{"compound": "hydroxylated α-cristobalite SiO₂(101) with 4.9 single silanols per nm²", "system": "reaction O-Ru(EtCp)* + H2O + H2O → O-Ru(OH)* + EtCpH + H2O (co-reactant's ligand exchange; following O-H* + Ru(EtCp)(dmpd) → O-Ru(EtCp)* + Hdmpd; the grafted Ru is bonded to one O and one OH of the surface; dmpd = 2,4-dimethylpentadienyl), A = 1.63 nm² per surface cell", "method": "HSE06-D3(BJ)//r2SCAN+rVV10", "remark": "not checked against measurements", "co-adsorption energy of both molecules before reaction, negative if bound [eV]": -1.58}